DFT-LDA gives the point defect Ti_V in V2MoMn (Fm-3m) (Ti doping level: 25%) a density of states within about 0.4 eV of the Fermi energy of 0.770 states/eV per atom.

DFT-LDA predicts that the point defect Cl_O in CaCo3V4O12 (Im-3) (sublattice concentration 1/24) has a density of states within about 0.4 eV of the Fermi energy of 0.938 states/eV per atom.

HISS predicts that the neutral point defect Va_K (site 1 of 2) in K3Ta2PbO9 (P-3m1) (calculated in a cell of 30 atoms) has a density of states within about 0.4 eV of the Fermi energy of 0.452 states/eV per atom.

r2SCAN meta-GGA gives the point defect Cr_V in VMoRu (P4/nmm) (sublattice concentration 1/8) a density of states within about 0.4 eV of the Fermi energy of 0.740 states/eV per atom.

r2SCAN meta-GGA predicts that the point defect Mn_Pd in MnP-type PdSi (Pnma) (sublattice concentration 1/16) has a density of states within about 0.4 eV of the Fermi energy of 0.261 states/eV per atom.

HSEsol predicts that the point defect W_In in damiaoite (PtIn2) (sublattice concentration 1/16) has a density of states within about 0.4 eV of the Fermi energy of 0.416 states/eV per atom.

DFT (PBEsol) predicts that the point defect Zn_Ge in L12 Fe3Ge (sublattice concentration 1/8) has a density of states within about 0.4 eV of the Fermi energy of 0.799 states/eV per atom, a spin polarization ratio near the Fermi energy of -47.99 %, a net spin magnetic moment per cell of 51.6 Bohr magnetons and a highest spin magnetic moment among all atomic sites of 2.235 Bohr magnetons.

HSE06 hybrid DFT gives the point defect Zn_Hf in rock-salt HfC (Fm-3m) (sublattice concentration 1/16) a density of states within about 0.4 eV of the Fermi energy of 0.181 states/eV per atom.

r2SCAN meta-GGA gives SrMg8Zn4 (C2/m) (remark: doubtful) a density of states within about 0.4 eV of the Fermi energy of 0.361 states/eV per atom.

DFT (PBEsol) gives the point defect As_Cu in fcc Cu (sublattice concentration 1/27) (remark: doubtful) a density of states within about 0.4 eV of the Fermi energy of 0.321 states/eV per atom.

HISS gives ordered InSn0.5Ge0.5Te2 (P2/m) a density of states within about 0.4 eV of the Fermi energy of 0.326 states/eV per atom.

HSE06 hybrid DFT predicts that LaPt4Ag (F-43m) has a density of states within about 0.4 eV of the Fermi energy of 0.434 states/eV per atom.